DD-r2SCANH run on PbZnTe2 (R3m) finished: calculated direct band gap = 1.451 eV
PBEsol run on Mn3Fe2Co2 (Fmmm), +0.8% [001] uniaxial strain finished: magnetization M = 1.50 μB per atom
r2SCAN0 run on RbErS2 (R-3m), +2% [1-100] uniaxial strain (remark: doubtful: the k-points may have missed a band edge, or a crossing of bands) finished: calculated band gap = 4.16 eV
HSE06 run on MgMn2PbO6 (R3) finished: magnetization M = 0.60 μB per atom
BEEF-vdW run on BiSb5Te9 (P3m1) (remark: without LO-TO splitting) finished: ω_max(Γ) = 160 1/cm
AM05 run on Ti (R-3m), +0.8% uniaxial strain along [1-100] finished: density of states within about 0.2 eV of the Fermi energy = 1.278 states/eV per atom, Fermi-surface average of v_F = 2.685 10⁵ m/s
rSCAN run on CdGaPSe (R3m) (remark: doubtful: it includes the strain energy of another functional's geometry) finished: enthalpy of formation = -0.54 eV per atom
MACE-MPA-0 (machine-learned potential) run on Ti2TaNbNi2Al10 (I4/mmm) finished: isotropic shear modulus μ (Hill approximation) = 66.70 GPa, E_Hill = 172.5 GPa, c11 = 304.1 GPa, c12 = 20.99 GPa, c13 = 91.34 GPa, c33 = 233.4 GPa
r²SCAN run on AlV3C2N2 (P-6m2) finished: magnetization M = 0.27 μB per atom
HSE06 run on Cd4HgS4Te (Cm) finished: enthalpy of formation = -0.61 eV per atom
PBEsol run on SrCaNi8Sn4 (I422) finished: enthalpy of formation = -0.37 eV per atom
PBEsol run on NbFe3 (Pm-3m) finished: ρ_calc = 9.096 g/cm³, mean nearest-neighbor separation = 2.562 Å, lattice constant a = 3.623 Å, mean Nb-site bond distance (CN = 12) = 2.562 Å